2H-tungsten diselenide (#194), point defect Cuᵢ by DD-RSH-CAM → nearest-neighbor Cu-Se distance (charge state +1) 2.28 angstrom, nearest-neighbor Cu-Se distance (charge state 0) 2.53 angstrom
cristobalite-like germanium diselenide (#122), point defect Cuᵢ by DD-RSH-CAM (remark: this charge state isn't settled) → nearest-neighbor Cu-Se distance (charge state +2) 2.50 angstrom, nearest-neighbor Cu-Se distance (charge state +1) 2.50 angstrom, nearest-neighbor Cu-Se distance (charge state -1) 2.39 angstrom